The (001) face of Co-Ni compound CoNi [C2/m] (slab thickness = 15.1 Å) was studied in mBEEF, where its density of states within about 0.2 eV of the Fermi level equals 0.870 states/eV per atom, its spin polarisation near the Fermi level equals -67.31 % and its largest spin moment on one atom equals 1.901 μB. A neutral Ta monovacancy (V_Ta) in Ta-Nb-In compound TaNb6In [Pm-3] (32-atom host supercell) was studied in DFT-r2SCAN, where its density of states within about 0.4 eV of the Fermi level equals 1.035 states/eV per atom. Within DFT-HSE06, a neutral Mo monovacancy (V_Mo) in Hf-Mo-Cr compound Hf2Mo3Cr [R-3m] (24-atom host supercell) is found to have a density of states within about 0.4 eV of the Fermi level of 0.630 states/eV per atom. The (11-20) surface of Y2TeS [R3m] (7.9 Å film) was studied in DFT-PBEsol, where its surface energy equals 1.1 J/m2.